DFT results

Ag1 Co1 In2 Ni2 (space group Amm2), on the lattice of Ni2AuAgIn2 by BEEF-vdW → calculated band gap 0.00 eV